Calculations on a Pca2_1 Hf<sub>0.5</sub>Zr<sub>0.5</sub>O<sub>2</sub> (001) slab in vacuum (12 cation layers) (polar axis: c, ordering: alternate Hf and Zr planes, cell area: 26 Å², adsorbed per face: 2 H<sub>2</sub>O/cell, positive-to-negative face transfer: 1 H⁺/cell) with r²SCAN+rVV10 (remark: not checked against measurements) yield an average bond length in cation layer 1 from the positive polar surface of 2.137 Å, an average bond length in cation layer 2 from the positive polar surface of 2.141 Å, an average bond length in cation layer 3 from the positive polar surface of 2.140 Å, an average bond length in cation layer 4 from the positive polar surface of 2.140 Å, an average bond length in cation layer 5 from the positive polar surface of 2.140 Å and an average bond length in cation layer 6 from the positive polar surface of 2.140 Å.
With r²SCAN+rVV10, we obtain for a Pca2_1 ZrO<sub>2</sub> (001) slab in vacuum (6 cation layers) (c is the polar axis, 1 O per 27 Å² exchanged for F on each surface (2 F per O), faces assigned from the as-cleaved polarization) (remark: not checked against measurements; the film left that phase as it relaxed, and what it became depends on the search) an average bond length in cation layer 1 from the positive polar surface of 2.097 Å, an average bond length in cation layer 2 from the positive polar surface of 2.139 Å, an average bond length in cation layer 3 from the positive polar surface of 2.141 Å, an average bond length in cation layer 4 from the positive polar surface of 2.141 Å, an average bond length in cation layer 5 from the positive polar surface of 2.139 Å and an average bond length in cation layer 6 from the positive polar surface of 2.097 Å.
With r²SCAN+rVV10, we obtain for a substrate-free HfO<sub>2</sub> film 6 cation layers thick, cut parallel to the (001) plane of the monoclinic P21/c crystal (1 H<sub>2</sub>O(ads) per side per cell, cell area 26 Å²) (remark: not checked against measurements) a mean bond length in cation plane 1 from each surface, averaged over both sides of 2.109 Å, a mean bond length in cation plane 2 from each surface, averaged over both sides of 2.123 Å and a mean bond length in cation plane 3 from each surface, averaged over both sides of 2.125 Å.